Simulation summary

crystal	symmetry	case	method	total energy per 7-atom cell referenced to the spin configuration whose moments reach 1.41 μB and add up to 7.34 μB [eV]
iridium (Ir)	Fm-3m	free-standing 0.44 nm diameter [111] nanowire, 7-atom repeat unit, competing spin configuration, largest atomic moment 0.79 μB, sum of moments 4.16 μB	PBEsol on rescaled r2SCAN geometries	0.062